{"compound": "Pt3CaLi2", "space_group": "P6/mmm", "method": "DFT-r2SCAN", "magnetic moment per atom [μ_B/atom]": 0.00}
{"compound": "Ba3Si2As4", "space_group": "C2/c", "method": "r2SCAN+rVV10", "magnetic moment per atom [μ_B/atom]": 0.00}
{"compound": "Rh31Mg32YSi32", "space_group": "Cm", "method": "DFT-r2SCAN", "magnetic moment per atom [μ_B/atom]": 0.00}
{"compound": "Lu8Bi7O28(AsO4)", "space_group": "C2", "method": "r2SCANh", "magnetic moment per atom [μ_B/atom]": 0.00}